Calculated properties

When CrPd3 in I4/mmm (at 5 GPa) is calculated with TM, the density of states within about 0.2 eV of the Fermi energy is 1.179 states/eV per atom, the spin polarisation near the Fermi level is 46.99 % and the max. atomic spin moment m$_s$ is 2.835 μB.

When MnBSn in P2$_1$/m is calculated with GGA-PBEsol, the density of states within about 0.2 eV of the Fermi energy is 0.582 states/eV per atom.

We ran GGA-PBEsol on ordered Ta$_{1.5}$Nb$_{1.5}$W in Imm2 (at 8 GPa) and found that its density of states within about 0.2 eV of the Fermi energy is 0.983 states/eV per atom.

We ran MS2 on alpha′-Ag3In in Pm-3m and found that its density of states within about 0.2 eV of the Fermi energy is 0.299 states/eV per atom and its average electron speed at the Fermi level is 12.20 10⁵ m/s.